Computed values

| crystal | space group | case | method | remark | result |
|---|---|---|---|---|---|
| the aqueous cleavage of the P-O bond of PO(OH)2-OPO(OH)2 (a cluster model of phosphosilicate glass) by HF | - | 3 further explicit waters, etchant at 1 mol/L, associative path | PBE0-D3(BJ)/SMD//B3LYP-D4 | this method missed its lab check | Gibbs energy barrier at 25 °C (largest rise from the reactants or any minimum reached first) 89.0 kJ/mol; log10 of the Eyring rate per bond in s⁻¹ (25 °C, 1 mol/L of etchant) -2.8 |
| gas-phase reaction WO2Cl2 + HI → WO2ClI + HCl | - | - | PW6B95-D3(BJ)//ωB97X-D3(BJ) | the same calculation in ωB97M-V missed its lab check on activation energies | activation enthalpy at 298 K (from separated reactants, singlet path) 55.7 kJ/mol |
| cyclic CCHCHCHCHCH adsorbed on Al-terminated Al3Ti(110) | - | - | rev-vdW-DF2 | - | net Bader charge on the adsorbate -0.89 e; work function change on adsorption (one adsorbate per 1.4 nm²) -0.40 eV; highest harmonic wavenumber of the adsorbate 3096 cm-1 |
| near-interface N dangling bond back-bonded to two Si for Si3N4 on Si(001) | - | 0.1 Å into the Si from interface 2, total charge 0, reaction: N-H → bare N + H in a nearby bond | HISS | one path at one site in one model; not checked against measurements | forward barrier 2.93 eV; reverse barrier 1.10 eV; reaction energy (final less initial state) 1.83 eV |
| amorphous Al2O3 with 7.2 OH per nm² | - | reaction C2H3O2* + H2 → AcOH + H* at a full inhibitor layer of acetic acid (bound by AcOH + OH* → C2H3O2* + H2O; 5.4 per nm²), 1.11 nm² cell, gas at 10 Pa | transition-state theory on optB88-vdW//r2SCAN+rVV10 | r2SCAN+rVV10 missed its lab check on layers' densities and losses; one patch of a glass that a learned potential made; the loss may only thin the layer; the reference surface relaxed to a lower form; the slab has a lower form | log10 of the net rate per site in s⁻¹, ignoring competing reactions (150 °C) -16.1; log10 of the net rate per site in s⁻¹, ignoring competing reactions (250 °C) -11.7; log10 of the net rate per site in s⁻¹, ignoring competing reactions (350 °C) -9.0; log10 of the net rate per site in s⁻¹, ignoring competing reactions (450 °C) -7.3 |
| amorphous Ga-Zn oxide (Ga:Zn = 1:5) | - | O atom (neighbours Zn at 1.89 Å (which has 3 O), Zn at 1.98 Å (4 O), Zn at 2.06 Å (4 O), Zn at 2.17 Å (3 O); 3.3 Å from the defect) at an O vacancy holding one H (charge -1; as H on metal; the missing O was bonded to 4 Zn; nearest metals Zn at 1.7 Å, Zn at 2.1 Å, Zn at 2.2 Å, Zn at 2.7 Å and Ga at 3.1 Å) | LAK ΔSCF on r2SCAN geometries | not checked against measurements; a learned potential made the glass; it may ionize in a larger cell; metals trap two of the electrons, and in HSE06 such forms are almost never as stable as charge +1; without the cell's charged background, about 0.2 eV higher per unit of positive charge | core-level O 1s binding-energy shift (relative to its element's mean in the defect-free film) -0.59 eV |
| insertion channel of the gas-phase SiF2 + SiHCl3 reaction leading to SiHCl2SiClF2 | - | - | ωB97M-V//ωB97X-D3(BJ) | this method missed its lab check on activation energies | activation enthalpy at 298 K (from separated reactants, singlet path) 70.6 kJ/mol |
| a-InGaZnO4 | - | O atom (bonded to 2 In, 1 Ga and 1 Zn; 3.74 Å from the defect) at an O vacancy (charge +2; the missing O was bonded to 1 In, 1 Ga and 1 Zn; nearest metals In at 2.1 Å, Ga at 2.3 Å, Zn at 2.4 Å, In at 3.0 Å and In at 3.4 Å) | DFT-r2SCAN | not checked against measurements; a learned potential made the glass; without the cell's charged background, about 0.2 eV higher per unit of positive charge; with the core hole its sign may differ | initial-state O 1s binding-energy shift (relative to its element's mean in the defect-free film) 0.64 eV; initial-state O 1s binding-energy shift (relative to the same atom without the defect) 0.16 eV |
| Mo (molybdenum) | Im-3m | suspended (100)-oriented film, 1.1 nm in thickness,, 7 atomic planes, ordered array of 10.1 Cl adatoms per nm² on the upper surface, at 300 K, current flow in the [001] direction | DFT-r2SCAN | not checked against measurements; its moments are unsure; the adsorbed atoms are so close that they probably repel and overlap; a lower magnetic state may have been missed | ballistic conductance per width 12.5 G₀/nm; ballistic conductance per cross-sectional area 0.878 ×10¹⁵ S/m²; ratio to the bulk's ballistic conductance per area 0.713; ratio to the bulk's conductivity (at the same constant relaxation time) 0.407 |
| D022 Ni3V | - | - | DFT-HSE06 | not checked against measurements; this method has a lower state, which isn't used | product ρλ of resistivity and mean free path (constant mean free path, along a) 12.0 ×10⁻¹⁶ Ω m²; product ρλ of resistivity and mean free path (constant mean free path, along c) 13.6 ×10⁻¹⁶ Ω m²; product ρλ of resistivity and mean free path (constant mean free path, averaged over directions) 12.5 ×10⁻¹⁶ Ω m² |
| a-In–Ga–Zn–O with cation ratio In:Ga:Zn = 5:1:3 | - | In atom (bonded to 6 O at 2.15 to 2.23 Å), melt-quench model no. 1, without defects | HSE06 on r2SCAN geometries | such values missed their lab check, which had only other elements; a learned potential made the glass | quadrupole coupling C_Q of ¹¹⁵In -85 MHz |
| non-crystalline Ta2O5 with 4.7 surface OH groups per square nanometer | - | reaction O-[C3H9Si]* + Ru(EtCp)2 → O-Ru(EtCp)* + [C3H9Si]EtCp (Ru(EtCp)2 = bis(ethylcyclopentadienyl)ruthenium) at a full inhibitor layer of (dimethylamino)trimethylsilane (bound by SiMe3(NMe2) + H* → SiC3H9* + C2H7N; 3.9 per nm²), cell footprint 1.27 nm², gas pressure set to 10 Pa | transition-state theory on HSE06-D3(BJ)//r2SCAN+rVV10 | not checked against measurements; crowded by its periodic images; from a constrained structure, not a true saddle; one patch of a glass that a learned potential made; the final products' energy is unknown; the slab has a lower form; with estimated vibrations | log10 of the net rate per site in s⁻¹, ignoring competing reactions (150 °C) -72.8; log10 of the net rate per site in s⁻¹, ignoring competing reactions (250 °C) -59.4; log10 of the net rate per site in s⁻¹, ignoring competing reactions (350 °C) -50.2 |